Relaxed structures from a DFT study of these cases:
- an N dangling bond (backed by two Si) with added F near the interface of Si3N4 on the polar faces of Al0.25Ga0.75N
- an N dangling bond (backed by two Si) near the interface of Si3N4 on the polar faces of Al0.25Ga0.75N

They can include metastable forms and reference structures, such as a clean host or a free molecule. Learned potentials proposed many of the starting structures, and made any amorphous part.

A periodic cell (Al20FGa55H20N146Si50, charge -1, net moment 1 μB), relaxed in HSE06:
292
Lattice="11.4786 0 0 -0.4415 11.4701 0 -0.3003 -0.2072 23.7841" pbc="T T T"
H 7.317 10.442 0.053
N 0.022 6.629 0.529
N 10.08 1.242 0.721
N 9.154 4.4 0.686
N 3.801 2.723 0.823
N 0.744 3.509 0.833
N 6.065 5.038 0.767
N 4.282 11.08 0.774
N 8.282 7.379 0.925
N 5.215 8.052 0.923
N 2.088 8.912 0.863
N 10.518 9.708 0.874
N 1.602 0.431 1.015
N 6.925 2.017 0.983
N 3.077 5.812 0.986
N 7.437 10.444 1.053
Ga 8.701 2.49 1.312
Ga 10.118 7.867 1.33
Ga 3.336 0.906 1.439
Al 0.34 1.679 1.394
Ga 5.625 3.228 1.443
Ga 10.934 4.854 1.384
Ga 7.82 5.574 1.437
Ga 1.76 7.056 1.379
Al 0.801 10.202 1.449
Al 9.208 11.003 1.415
Ga 6.497 0.288 1.47
Ga 2.544 4.092 1.453
Al 4.744 6.278 1.457
Ga 6.965 8.646 1.54
Ga 3.871 9.34 1.503
N 0.336 1.766 3.32
N 8.756 2.537 3.337
N 10.942 4.849 3.309
N 10.083 7.843 3.301
N 9.197 10.929 3.318
N 6.496 0.201 3.421
N 3.475 0.964 3.395
N 5.612 3.35 3.404
N 2.548 4.061 3.411
N 7.803 5.556 3.371
N 4.806 6.341 3.383
N 1.71 7.118 3.381
N 3.872 9.328 3.432
N 0.836 10.078 3.358
N 6.925 8.619 3.457
Ga 1.665 0.455 3.92
Ga 6.961 2.028 3.932
Al 3.021 5.833 3.914
Ga 10.069 1.255 3.967
Ga 3.868 2.764 4.008
Ga 0.779 3.529 3.976
Ga 9.18 4.301 3.97
Al 6.067 5.073 3.99
Ga -0.056 6.607 3.991
Ga 8.309 7.348 3.975
Al 5.195 8.088 4.018
Al 2.116 8.857 4.007
Ga 10.524 9.643 3.957
Ga 7.423 10.434 4.003
Ga 4.315 11.148 4.054
N 1.679 0.463 5.905
N 10.081 1.231 5.926
N 6.962 1.963 5.922
N 0.758 3.551 5.936
N 9.238 4.314 5.925
N 6.093 5.054 5.877
N 2.984 5.846 5.851
N -0.047 6.56 5.949
N 8.32 7.366 5.919
N 5.177 8.134 5.901
N 2.15 8.853 5.911
N 10.523 9.649 5.908
N 3.871 2.754 5.951
N 7.402 10.455 5.953
N 4.345 11.132 6.006
Al 6.527 0.219 6.541
Ga 8.741 2.505 6.514
Ga 5.65 3.264 6.537
Ga 2.551 4.058 6.529
Al 10.968 4.806 6.534
Ga 7.859 5.567 6.506
Ga 4.756 6.326 6.518
Al 1.707 7.094 6.49
Ga 10.098 7.872 6.54
Ga 6.96 8.644 6.514
Al 3.879 9.367 6.531
Ga 3.433 0.967 6.575
Ga 0.371 1.741 6.563
Ga 0.819 10.149 6.555
Ga 9.196 10.918 6.553
N 6.525 0.216 8.447
N 10.984 4.791 8.43
N 7.817 5.557 8.443
N 1.718 7.094 8.383
N 3.915 9.328 8.421
N 3.413 1.001 8.538
N 0.41 1.701 8.538
N 8.746 2.505 8.462
N 5.62 3.287 8.498
N 2.602 4.01 8.491
N 4.817 6.317 8.48
N 10.097 7.908 8.483
N 6.937 8.623 8.459
N 0.839 10.19 8.53
N 9.203 10.913 8.507
Ga 9.19 4.312 9.028
Ga -0.045 6.603 9.027
Ga 8.306 7.359 9.022
Al 5.215 8.089 9.032
Ga 10.079 1.237 9.107
Ga 6.97 2.001 9.089
Al 3.889 2.759 9.105
Ga 0.836 3.515 9.134
Al 6.098 5.034 9.053
Ga 3.014 5.816 9.091
Ga 2.147 8.855 9.109
Ga 7.418 10.408 9.086
Ga 4.301 11.133 9.069
Al 1.709 0.453 9.173
Ga 10.552 9.692 9.193
N 6.127 4.999 10.946
N 8.342 7.378 10.929
N 5.212 8.084 10.919
N 3.9 2.763 11.004
N 9.193 4.315 10.951
N 2.965 5.841 11.037
N -0.018 6.639 10.95
N 7.429 10.408 11.048
N 4.262 11.044 11.009
N 1.684 0.449 11.096
N 10.064 1.294 11.05
N 7.034 1.978 11.059
N 0.819 3.496 11.131
N 2.179 8.8 11.074
N 10.557 9.752 11.212
Ga 10.966 4.863 11.524
Ga 6.465 0.165 11.589
Al 0.349 1.707 11.645
Al 8.782 2.579 11.567
Ga 5.667 3.226 11.625
Ga 7.859 5.617 11.585
Ga 4.783 6.271 11.555
Ga 10.099 7.897 11.603
Ga 6.984 8.594 11.564
Al 3.926 9.261 11.603
Ga 3.473 0.964 11.708
Al 1.67 7.068 11.673
Ga 2.605 4.057 11.781
Ga 9.13 11.025 11.752
Ga 0.946 10.11 11.862
H 0.226 1.512 13.222
H 3.715 1.119 13.287
N 6.108 0.019 13.421
N 8.937 2.946 13.37
N 10.802 5.192 13.45
N 5.024 6.102 13.447
N 6.99 8.274 13.449
N 8.084 5.764 13.498
N 1.399 7.145 13.543
N 9.998 7.804 13.492
N 4.07 8.678 13.55
N 5.587 3.134 13.723
N 2.967 4.283 13.651
N 9.03 -0.003 13.792
N 1.605 9.818 13.791
H 6.56 3.386 13.928
H -0.01 4.528 13.87
Si 9.158 4.559 13.927
H 4.269 9.61 13.944
Si 8.403 7.406 14.007
Si 5.501 7.61 14.039
Si -0.208 6.832 14.111
Si 4.569 4.65 14.205
H 0.479 2.655 14.29
Si 2.398 8.331 14.308
H 9.335 10.978 14.34
Si 5.628 1.349 14.452
Si 8.856 1.722 14.546
Si 6.969 11.188 14.483
N 0.582 3.391 14.998
N 7.282 1.385 15.14
Si 2.199 3.909 15.12
Si 0.933 10.595 15.082
N 1.563 0.797 15.335
N 10.706 10.638 15.47
N 9.219 4.304 15.592
N 10.133 1.835 15.713
N 3.399 2.747 15.689
N 5.701 7.657 15.748
N 8.474 7.851 15.711
N 4.681 0.472 15.759
N 6.603 10.179 15.783
N 4.728 4.842 15.93
N -0.371 6.784 15.857
Si 10.641 3.453 16.012
N 2.823 8.038 15.997
Si -0.068 0.798 16.073
Si 3.047 1.185 16.12
H 9.066 5.096 16.199
N 1.971 5.253 16.251
Si 7.047 8.59 16.29
Si 9.823 7.579 16.741
Si 4.386 7.934 16.743
N 1.299 10.014 16.72
Si 4.57 3.349 16.82
Si 5.287 10.869 16.778
H 6.445 2.044 16.907
Si 3.469 5.398 17.047
Si 0.511 5.75 16.999
Si -0.358 10.197 17.104
N -0.389 4.223 17.445
Si 2.518 9.16 17.437
N 4.249 9.581 17.362
N 5.718 2.358 17.553
H 6.836 6.045 17.666
N -0.128 0.317 17.774
N 2.604 1.369 17.757
N 10.319 8.915 17.765
N 9.422 6.428 17.932
N 4.076 6.707 17.944
N 6.849 0.12 18.031
N 3.545 4.011 18.042
N 7.085 8.773 18.002
H 2.051 0.635 18.171
H 8.732 2.176 18.385
N 0.619 6.749 18.43
Si 7.947 5.992 18.631
Si 7.386 10.367 18.735
N 9.638 2.222 18.837
Si 2.729 2.735 18.773
Si 10.07 3.894 18.876
Si 5.907 1.294 19.009
Si 10.385 0.723 19.18
N 8.376 4.442 19.198
Si 10.586 6.51 19.224
N 2.127 8.843 19.173
N 9.003 10.688 19.293
Si 10.126 9.309 19.47
Si 6.52 8.122 19.562
Si 4.29 6.283 19.671
N 5.023 -0.083 19.821
N 1.385 3.063 19.797
Si 1.615 7.267 19.781
N 3.894 2.261 19.922
N 10.957 4.966 19.912
N 5.433 4.917 20.026
N 2.583 5.873 20.12
N 7.51 6.849 20.078
N 4.913 7.929 20.113
N 6.422 2.51 20.189
N 9.904 7.779 20.157
N 6.68 9.739 20.183
N 2.189 0.318 20.318
Si 7.126 4.067 20.295
N -0.01 9.902 20.42
Si 1.736 10.068 20.409
Si 1.156 4.658 20.466
Si 3.81 0.718 20.649
Si 4.922 3.367 20.599
Si 4.805 9.731 20.657
N 11.045 0.998 20.78
Si 1.159 1.608 20.827
H -0.353 10.772 20.856
Si 8.709 7.32 21.309
H 0.15 8.205 21.349
N 0.698 7.346 21.389
N 3.156 9.883 21.515
Si 7.272 9.993 21.806
N 7.346 4.329 22.035
N 8.552 0.105 22.079
N 0.783 4.8 22.179
N 9.558 5.979 22.191
N 8.187 8.643 22.206
N 4.086 0.935 22.327
F 7.508 1.068 22.326
N 1.686 2.281 22.349
N 4.508 3.633 22.251
N 5.543 10.108 22.27
N 10.127 2.979 22.406
H 5.454 6.13 22.392
Si 10.047 1.125 22.469
Si -0.165 6.207 22.485
Si 8.964 4.343 22.692
Si 5.759 4.741 22.791
Si 4.066 10.823 22.807
Si 3.416 2.404 22.881
Si 0.363 3.298 22.882
H 1.852 8.701 23.627
H 10.168 9.529 23.636
H 7.935 7.349 23.698
H 4.946 7.9 23.688

A periodic cell (Al20FGa55H20N146Si50, charge -2), relaxed in HSE06:
292
Lattice="11.4786 0 0 -0.4415 11.4701 0 -0.3003 -0.2072 23.7841" pbc="T T T"
H 7.268 10.464 0.053
N 0.023 6.642 0.528
N 10.198 1.264 0.59
N 9.162 4.416 0.69
N 3.815 2.734 0.833
N 0.746 3.539 0.837
N 6.073 5.051 0.794
N 10.545 9.705 0.821
N 4.296 11.093 0.786
N 6.975 2.014 0.891
N 8.29 7.389 0.923
N 5.224 8.06 0.926
N 2.106 8.922 0.852
N 1.622 0.441 0.998
N 3.085 5.83 1
N 7.437 10.446 1.048
Ga 8.747 2.504 1.248
Ga 10.118 7.878 1.31
Al 9.223 11.013 1.269
Ga 6.516 0.3 1.441
Ga 3.359 0.914 1.423
Al 0.392 1.709 1.389
Ga 5.662 3.22 1.406
Ga 2.561 4.106 1.445
Ga 10.94 4.881 1.383
Ga 7.827 5.592 1.432
Ga 1.763 7.071 1.366
Al 0.815 10.211 1.424
Al 4.755 6.29 1.461
Ga 6.975 8.654 1.53
Ga 3.888 9.352 1.496
N 9.217 10.948 3.235
N 0.355 1.777 3.307
N 8.783 2.533 3.285
N 10.955 4.86 3.309
N 10.093 7.855 3.289
N 0.849 10.086 3.338
N 6.511 0.218 3.4
N 3.487 0.969 3.388
N 5.641 3.343 3.379
N 2.563 4.068 3.408
N 7.818 5.56 3.371
N 4.818 6.347 3.387
N 1.718 7.129 3.376
N 3.884 9.334 3.43
N 6.937 8.627 3.454
Ga 1.681 0.46 3.907
Ga 10.085 1.25 3.936
Ga 6.987 2.032 3.916
Ga 9.194 4.3 3.949
Al 3.031 5.843 3.902
Ga 10.528 9.662 3.919
Ga 3.889 2.769 3.988
Ga 0.794 3.541 3.968
Al 6.081 5.072 3.974
Ga -0.048 6.622 3.984
Ga 8.32 7.356 3.963
Al 5.208 8.095 4.012
Al 2.126 8.866 3.996
Ga 7.448 10.448 3.958
Ga 4.332 11.157 4.038
N 2.992 5.85 5.845
N 1.689 0.465 5.894
N 10.091 1.231 5.901
N 6.979 1.967 5.906
N 3.885 2.757 5.937
N 0.769 3.554 5.929
N 9.247 4.31 5.908
N 6.101 5.052 5.865
N -0.039 6.565 5.943
N 8.329 7.367 5.911
N 5.185 8.137 5.896
N 2.157 8.857 5.902
N 10.528 9.656 5.881
N 7.417 10.461 5.924
N 4.358 11.135 5.995
Al 6.542 0.219 6.524
Ga 0.379 1.743 6.55
Ga 8.755 2.504 6.504
Ga 5.662 3.265 6.527
Ga 2.563 4.06 6.519
Al 10.976 4.808 6.523
Ga 7.868 5.566 6.493
Ga 4.766 6.327 6.509
Al 1.716 7.097 6.485
Ga 10.106 7.88 6.526
Ga 6.971 8.651 6.498
Al 3.887 9.37 6.521
Ga 0.823 10.152 6.541
Ga 9.204 10.921 6.539
Ga 3.445 0.97 6.562
N 6.534 0.215 8.433
N 10.989 4.789 8.42
N 7.823 5.552 8.432
N 1.724 7.092 8.379
N 6.942 8.623 8.447
N 3.919 9.326 8.412
N 3.419 1.001 8.527
N 0.414 1.7 8.525
N 8.755 2.501 8.451
N 5.626 3.285 8.49
N 2.609 4.008 8.484
N 4.822 6.313 8.473
N 10.103 7.91 8.472
N 0.841 10.187 8.517
N 9.208 10.911 8.494
Ga 9.196 4.308 9.025
Ga -0.042 6.601 9.021
Ga 8.311 7.356 9.011
Al 5.219 8.086 9.026
Ga 10.085 1.233 9.104
Ga 6.977 1.999 9.084
Al 3.895 2.757 9.104
Ga 0.843 3.513 9.131
Al 6.103 5.031 9.051
Ga 3.02 5.812 9.093
Ga 2.151 8.855 9.106
Ga 7.424 10.406 9.082
Ga 4.307 11.131 9.059
Al 1.712 0.45 9.162
Ga 10.556 9.691 9.191
N 9.197 4.304 10.947
N 6.128 4.992 10.944
N -0.019 6.632 10.942
N 8.344 7.37 10.917
N 5.208 8.074 10.912
N 10.067 1.285 11.046
N 3.903 2.759 11.002
N 2.965 5.832 11.041
N 7.429 10.401 11.044
N 4.262 11.037 10.996
N 1.68 0.439 11.078
N 7.038 1.976 11.052
N 0.824 3.488 11.127
N 2.178 8.798 11.072
N 10.556 9.744 11.209
Ga 10.97 4.854 11.525
Ga 6.463 0.163 11.584
Al 0.353 1.698 11.642
Al 8.786 2.57 11.571
Ga 5.669 3.219 11.636
Ga 7.863 5.61 11.584
Ga 4.783 6.26 11.569
Ga 10.097 7.888 11.602
Ga 6.981 8.581 11.561
Al 3.927 9.255 11.605
Ga 3.468 0.955 11.703
Al 1.667 7.064 11.67
Ga 2.609 4.049 11.803
Ga 9.129 11.018 11.762
Ga 0.943 10.107 11.872
H 0.246 1.496 13.219
H 3.652 1.098 13.274
N 6.102 0.031 13.409
N 8.949 2.926 13.374
N 10.807 5.175 13.449
N 6.978 8.235 13.432
N 8.088 5.743 13.493
N 5.013 6.081 13.462
N 1.386 7.142 13.532
N 9.989 7.787 13.489
N 4.059 8.669 13.548
N 5.586 3.121 13.732
N 2.965 4.259 13.677
N 9.036 -0.023 13.793
N 1.575 9.818 13.804
H 6.558 3.373 13.939
H -0.004 4.515 13.879
Si 9.164 4.541 13.929
Si 8.393 7.389 14.011
H 4.263 9.597 13.951
Si -0.214 6.819 14.113
Si 5.492 7.593 14.051
Si 4.567 4.631 14.242
H 0.483 2.644 14.323
Si 2.379 8.326 14.311
H 9.333 10.96 14.353
Si 5.634 1.341 14.471
Si 6.961 11.168 14.471
Si 8.864 1.704 14.562
N 0.581 3.387 15.021
N 7.29 1.361 15.136
Si 0.92 10.601 15.11
Si 2.206 3.889 15.159
N 1.56 0.802 15.381
N 10.694 10.653 15.517
N 9.217 4.297 15.592
N 4.661 0.459 15.739
N 10.135 1.828 15.734
N 3.416 2.74 15.734
N 8.463 7.84 15.707
N 6.548 10.114 15.703
N 5.689 7.622 15.757
N -0.377 6.77 15.855
Si 10.632 3.448 16.034
N 4.736 4.815 15.967
N 2.792 8.01 15.984
Si -0.068 0.804 16.134
Si 3.054 1.18 16.156
H 9.047 5.084 16.202
N 1.974 5.23 16.288
Si 7.033 8.575 16.311
Si 9.813 7.57 16.741
Si 4.359 7.904 16.733
N 1.292 10.004 16.733
Si 5.246 10.816 16.733
H 6.477 2.013 16.921
Si 4.615 3.311 16.89
Si 0.506 5.745 17.013
Si 3.475 5.36 17.086
Si -0.358 10.196 17.145
N 4.212 9.545 17.341
Si 2.499 9.131 17.444
N 11.079 4.224 17.46
N 5.802 2.353 17.608
H 6.832 5.998 17.641
N -0.105 0.321 17.841
N 2.641 1.353 17.806
N 10.328 8.892 17.769
N 6.758 0.007 17.909
N 9.403 6.416 17.926
N 4.045 6.704 17.952
N 7.097 8.777 18.011
N 3.553 3.977 18.087
H 2.116 0.603 18.227
N 0.593 6.759 18.43
Si 7.929 5.968 18.624
Si 2.674 2.732 18.821
Si 7.369 10.425 18.763
N 9.721 2.23 18.919
Si 10.076 3.897 18.901
Si 6.168 1.226 19.104
H 8.731 2.185 19.107
N 8.352 4.43 19.239
Si 10.554 6.527 19.222
N 2.11 8.84 19.181
Si 10.401 0.687 19.274
N 9.037 10.656 19.29
Si 10.12 9.293 19.477
Si 6.519 8.144 19.567
Si 4.255 6.355 19.693
F 7.663 0.825 19.847
N 1.249 3.046 19.78
Si 1.58 7.273 19.789
N 5.05 -0.014 19.869
N 10.93 5.004 19.923
N 3.673 2.375 20.132
N 5.363 5.024 20.086
N 2.545 5.881 20.122
N 7.481 6.83 20.059
N 4.897 7.981 20.108
N 6.251 2.65 20.223
N 9.865 7.776 20.169
N 6.697 9.745 20.207
Si 7.041 4.144 20.324
N 2.178 0.322 20.353
N -0.003 9.88 20.428
Si 1.745 10.074 20.427
Si 1.109 4.658 20.461
Si 4.806 3.471 20.617
Si 3.81 0.778 20.667
Si 4.836 9.781 20.68
Si 1.142 1.605 20.885
H -0.375 10.701 20.931
N 11.024 0.938 20.971
Si 8.656 7.302 21.317
N 0.675 7.363 21.402
H 0.136 8.227 21.36
N 3.158 9.895 21.526
Si 7.328 10.037 21.845
N 7.319 4.381 22.066
N 0.759 4.813 22.18
N 9.548 5.979 22.198
N 8.072 8.545 22.25
N 8.695 -0.088 22.253
N 4.464 3.711 22.303
N 5.547 10.129 22.295
N 4.07 0.953 22.363
Si 9.793 1.129 22.415
N 1.651 2.297 22.391
N 10.087 2.987 22.401
Si -0.186 6.221 22.477
H 5.441 6.188 22.454
Si 8.946 4.37 22.689
Si 5.736 4.787 22.816
Si 4.074 10.839 22.807
Si 3.409 2.434 22.879
Si 0.333 3.325 22.883
H 1.879 8.71 23.616
H 10.198 9.496 23.582
H 7.932 7.409 23.69
H 4.962 7.913 23.69

A periodic cell (Al20FGa55H20N146Si50, charge +2), relaxed in HSE06:
292
Lattice="11.4786 0 0 -0.4415 11.4701 0 -0.3003 -0.2072 23.7841" pbc="T T T"
H 7.243 10.356 0.012
N 10.183 1.211 0.462
N 0.039 6.636 0.528
N 9.173 4.409 0.672
N 3.825 2.723 0.831
N 0.748 3.527 0.832
N 6.083 5.038 0.761
N 2.119 8.908 0.841
N 10.557 9.689 0.821
N 4.305 11.083 0.769
N 8.303 7.376 0.915
N 5.24 8.053 0.909
N 1.631 0.425 0.965
N 6.971 2.014 1.017
N 3.094 5.81 0.98
N 7.459 10.44 0.993
Ga 8.773 2.52 1.263
Ga 10.136 7.864 1.334
Al 9.244 10.971 1.319
Ga 3.364 0.9 1.442
Al 0.395 1.691 1.361
Ga 5.632 3.249 1.444
Ga 10.951 4.883 1.394
Ga 7.833 5.58 1.444
Ga 1.776 7.064 1.381
Al 0.831 10.188 1.425
Ga 6.514 0.25 1.466
Ga 2.563 4.092 1.466
Al 4.768 6.287 1.457
Ga 6.988 8.638 1.539
Ga 3.894 9.333 1.499
N 9.221 10.94 3.231
N 0.352 1.759 3.27
N 8.796 2.521 3.262
N 10.96 4.851 3.304
N 10.1 7.844 3.29
N 0.858 10.081 3.327
N 6.519 0.202 3.397
N 3.487 0.96 3.384
N 5.644 3.336 3.388
N 2.568 4.06 3.407
N 7.821 5.55 3.365
N 4.82 6.336 3.373
N 1.73 7.116 3.369
N 6.946 8.618 3.445
N 3.892 9.327 3.421
Ga 1.68 0.449 3.925
Ga 10.096 1.238 3.949
Ga 6.993 2.02 3.931
Al 3.037 5.834 3.93
Ga 10.542 9.649 3.932
Ga 3.887 2.758 4.007
Ga 0.793 3.526 3.97
Ga 9.201 4.297 3.958
Al 6.085 5.072 3.989
Ga -0.038 6.611 3.995
Ga 8.328 7.346 3.977
Al 5.213 8.087 4.016
Al 2.135 8.858 4.001
Ga 7.454 10.431 3.981
Ga 4.332 11.143 4.05
N 1.691 0.461 5.893
N 10.095 1.226 5.896
N 6.985 1.96 5.902
N 3.889 2.751 5.942
N 0.772 3.544 5.922
N 9.249 4.301 5.904
N 6.104 5.047 5.87
N 2.996 5.843 5.853
N -0.033 6.558 5.943
N 8.333 7.361 5.912
N 5.19 8.13 5.895
N 2.161 8.851 5.901
N 10.533 9.651 5.881
N 7.421 10.454 5.926
N 4.362 11.13 5.994
Al 6.545 0.213 6.532
Ga 8.76 2.498 6.513
Ga 5.667 3.26 6.536
Ga 2.563 4.054 6.528
Al 10.98 4.802 6.525
Ga 7.873 5.56 6.501
Ga 4.77 6.323 6.52
Al 1.719 7.093 6.494
Ga 10.11 7.873 6.532
Ga 6.974 8.642 6.507
Al 3.891 9.362 6.527
Ga 0.828 10.145 6.548
Ga 9.21 10.915 6.545
Ga 3.447 0.962 6.571
Ga 0.382 1.737 6.559
N 6.536 0.212 8.437
N 10.991 4.786 8.422
N 7.827 5.55 8.437
N 1.726 7.09 8.386
N 3.921 9.324 8.418
N 3.422 0.997 8.533
N 0.417 1.697 8.531
N 8.758 2.498 8.456
N 5.63 3.28 8.496
N 2.609 4.004 8.491
N 4.823 6.311 8.482
N 10.105 7.906 8.474
N 6.945 8.621 8.45
N 0.846 10.188 8.522
N 9.212 10.912 8.496
Ga 9.197 4.305 9.025
Al 6.106 5.03 9.046
Ga -0.041 6.599 9.022
Ga 8.313 7.356 9.013
Al 5.223 8.086 9.027
Ga 10.088 1.232 9.107
Ga 6.983 1.993 9.085
Al 3.897 2.752 9.099
Ga 0.839 3.511 9.127
Ga 3.02 5.811 9.088
Ga 2.152 8.853 9.104
Ga 7.428 10.403 9.078
Ga 4.311 11.129 9.06
Al 1.716 0.449 9.167
Ga 10.558 9.688 9.182
N 6.129 4.995 10.948
N -0.018 6.635 10.95
N 8.342 7.375 10.924
N 5.212 8.076 10.92
N 3.904 2.756 11.011
N 9.195 4.306 10.953
N 7.434 10.402 11.043
N 4.266 11.039 11.005
N 1.689 0.447 11.098
N 10.072 1.29 11.055
N 7.04 1.971 11.061
N 0.822 3.493 11.136
N 2.968 5.83 11.052
N 2.177 8.797 11.078
N 10.557 9.746 11.206
Ga 10.964 4.861 11.518
Ga 4.789 6.266 11.545
Ga 6.471 0.155 11.578
Al 0.353 1.703 11.648
Al 8.788 2.571 11.573
Ga 5.678 3.221 11.605
Ga 7.866 5.614 11.57
Ga 10.096 7.894 11.593
Ga 6.985 8.591 11.556
Al 3.925 9.257 11.591
Ga 3.481 0.95 11.701
Ga 2.608 4.042 11.75
Al 1.666 7.065 11.666
Ga 9.135 11.019 11.741
Ga 0.937 10.108 11.847
H 0.245 1.521 13.235
H 3.739 1.121 13.291
N 6.111 0.002 13.415
N 8.932 2.94 13.384
N 10.783 5.195 13.449
N 6.971 8.27 13.449
N 8.063 5.763 13.495
N 5.005 6.09 13.46
N 9.984 7.8 13.49
N 1.397 7.126 13.553
N 4.051 8.672 13.554
N 5.587 3.126 13.748
N 2.986 4.259 13.692
N 9.032 -0.005 13.803
N 1.56 9.804 13.814
H 6.567 3.365 13.937
H -0.036 4.526 13.866
Si 9.142 4.558 13.928
H 4.258 9.607 13.94
Si 8.388 7.406 14.005
Si 5.484 7.618 14.042
Si -0.226 6.827 14.113
Si 4.611 4.634 14.238
H 0.459 2.666 14.298
Si 2.383 8.333 14.313
Si 5.638 1.333 14.43
H 9.331 10.973 14.35
Si 6.971 11.175 14.478
Si 8.849 1.713 14.559
N 0.549 3.406 15.007
N 7.272 1.371 15.146
Si 0.895 10.589 15.107
Si 2.141 3.949 15.162
N 1.537 0.796 15.372
N 10.675 10.652 15.531
N 9.197 4.319 15.598
N 3.328 2.785 15.73
N 8.462 7.852 15.71
N 4.666 0.496 15.751
N 10.107 1.841 15.76
N 5.687 7.648 15.752
N 6.585 10.173 15.781
N -0.387 6.791 15.864
Si 10.607 3.465 16.027
N 4.726 4.834 15.961
N 2.811 8.043 16.008
Si -0.098 0.807 16.127
Si 3.04 1.174 16.112
H 9.035 5.114 16.2
N 1.951 5.283 16.267
Si 7.034 8.585 16.287
Si 9.804 7.584 16.746
Si 4.377 7.938 16.747
N 1.284 10.02 16.744
Si 5.281 10.877 16.769
H 6.417 2.045 16.915
Si 4.558 3.358 16.859
Si 0.479 5.765 17.014
Si 3.45 5.411 17.067
Si -0.365 10.2 17.151
Si 2.507 9.165 17.449
N 4.236 9.592 17.357
N 11.075 4.218 17.465
N 5.683 2.338 17.566
H 6.823 6.042 17.679
N 2.592 1.369 17.762
N 10.297 8.918 17.787
N -0.126 0.321 17.857
N 9.412 6.433 17.941
N 6.847 0.12 18.029
N 4.066 6.713 17.954
N 7.079 8.768 18
H 1.895 0.701 18.071
N 3.501 4.008 18.053
N 0.605 6.76 18.441
H 8.734 2.151 18.58
Si 7.939 5.988 18.638
Si 7.372 10.358 18.729
Si 2.683 2.731 18.799
Si 10.072 3.894 18.906
Si 5.91 1.275 19.016
N 9.665 2.213 18.979
N 8.369 4.431 19.198
Si 10.572 6.519 19.232
N 2.121 8.848 19.18
Si 10.374 0.688 19.273
N 8.983 10.676 19.353
Si 10.113 9.297 19.487
Si 6.503 8.115 19.558
Si 4.28 6.284 19.679
N 4.995 -0.071 19.813
N 1.319 3.035 19.825
Si 1.607 7.27 19.788
N 10.948 4.982 19.928
N 3.841 2.286 19.957
N 5.424 4.91 20.02
N 2.568 5.862 20.115
N 7.5 6.851 20.088
N 4.897 7.926 20.119
N 6.407 2.499 20.196
N 9.897 7.777 20.173
N 6.643 9.74 20.163
N 2.154 0.327 20.341
Si 7.115 4.062 20.291
N -0.016 9.893 20.427
Si 1.726 10.069 20.414
Si 1.139 4.665 20.468
Si 4.907 3.368 20.605
Si 4.784 9.733 20.647
Si 3.786 0.728 20.651
Si 1.148 1.603 20.902
H -0.373 10.701 20.948
N 11.013 0.935 20.994
Si 8.693 7.348 21.313
H 0.158 8.225 21.346
N 0.702 7.365 21.395
N 3.146 9.895 21.513
Si 7.241 10.018 21.767
N 8.453 0.225 21.939
N 7.347 4.33 22.03
N 0.79 4.834 22.181
N 9.553 6.016 22.202
N 8.19 8.7 22.184
N 4.075 0.942 22.33
N 4.515 3.64 22.261
N 5.534 10.127 22.256
Si 9.867 1.271 22.373
N 1.677 2.296 22.395
N 10.123 3.039 22.373
H 5.458 6.143 22.387
F 7.44 1.071 22.515
Si -0.161 6.24 22.491
Si 8.959 4.402 22.684
Si 5.762 4.756 22.787
Si 4.058 10.829 22.802
Si 3.429 2.415 22.894
Si 0.382 3.357 22.893
H 1.888 8.685 23.605
H 10.214 9.46 23.583
H 7.95 7.333 23.689
H 4.968 7.898 23.674
